r2SCAN gives orthorhombic Mo₄C (space group Pmn2₁) a theoretical density of 9.52 g/cc, a cohesive energy (E_coh) of 6.02 eV per atom and a N(EF) of 0.501 per eV per atom.
r2SCAN+rVV10 gives Sr2As (space group R-3m) a theoretical density of 3.25 g/cc, an energy above the convex hull of competing phases of 105 meV atom⁻¹, a cohesive energy (E_coh) of 3.36 eV per atom and a N(EF) of 0.30 per eV per atom.
r2SCAN gives monoclinic BiRuO₃F₂ (space group C2/c) a theoretical density of 6.73 g/cc, an energy above the convex hull of competing phases of 207 meV atom⁻¹ and a cohesive energy (E_coh) of 4.17 eV per atom.
r2SCAN predicts that ErFe3N4 (space group Cmc21) has a theoretical density of 6.72 g/cc and an energy above the convex hull of competing phases of 93 meV atom⁻¹.
r2SCAN+rVV10 predicts that orthorhombic BiIn₃Te₆ (space group Pnma) has a theoretical density of 6.14 g/cc, an energy above the convex hull of competing phases of 33 meV atom⁻¹ and a cohesive energy (E_coh) of 2.90 eV per atom.
r2SCAN predicts that monoclinic HfNbSi₂ (space group P2₁/c) (no spin) has a theoretical density of 8.30 g/cc, a cohesive energy (E_coh) of 6.15 eV per atom and a N(EF) of 0.386 per eV per atom.
r2SCAN gives tetragonal Al₅N₄ (space group I4̄) a theoretical density of 3.07 g/cc, an energy above the convex hull of competing phases of 308 meV atom⁻¹, a cohesive energy (E_coh) of 5.27 eV per atom and a N(EF) of 0.11 per eV per atom.
r2SCAN predicts that Ba4Ca2In4NOF25 (space group Pm) has a theoretical density of 5.23 g/cc and a cohesive energy (E_coh) of 4.66 eV per atom.